Simulation summary

formula; symmetry; system; lab value; theory; theoretical bandgap [eV]
Ni3Sn4; C2/m; under +4.5% shear between [001] and [010]; unstrained Ni3Sn4 (C2/m): band gap = 0 eV (metallic, no gap); r²SCAN; 0.00
C14H12Cl6Si2; P-1; +1.5% isotropic strain within the (001) plane; -; HSE06+D3; 5.23